First-principles data

Calculations on PbLu<sub>2</sub>Se<sub>4</sub> (No. 62) with r2SCAN+rVV10 yield a magnetic moment per atom of 0.00 μB per atom.